DFT results

We ran DFT (PBEsol) on Pb2ZrTiO6 in Pmm2 (-1.5% biaxial strain in the (001) plane) (remark: doubtful) and found that its CBM effective mass is 1.04 mₑ.

We ran DFT (PBE) on Ta₂Nb₂VC₅ in Imm2, orthorhombic and found that its heat of formation is -0.58 eV atom⁻¹.